DFT results

With ωB97M-V//ωB97X-D3(BJ), we obtain for the gas-phase dissociation CH2OMe⁻ (rearranged) → OCH3⁻ + CH2 (parent molecule: methoxymethyl radical) (remark: not checked against measurements) a dissociation energy at 0 K of 4.46 eV.
With ωB97M-V//ωB97X-D3(BJ), we obtain for the gas-phase dissociation Al(acac)2⁺ → Al(acac) + acac⁺ (rearranged) (acac: acetylacetonato) (remark: not checked against measurements) a dissociation energy at 0 K of 8.42 eV.